DFT results

Ca3SiO (Pm-3m) by SevenNet-l3i5 (machine-learned potential) -> formation enthalpy -1.48 eV atom⁻¹